Computed values

Al1 Co1 Mn1 V1 in P4mm, No. 99 | r2SCAN + SOC | Mn orbital moment for magnetization along the c axis 0.011 Bohr magnetons | Co orbital moment for magnetization along the c axis 0.026 Bohr magnetons | orbital magnetic moment of manganese with spins along the a axis 0.017 Bohr magnetons | orbital magnetic moment of cobalt with spins along the a axis 0.021 Bohr magnetons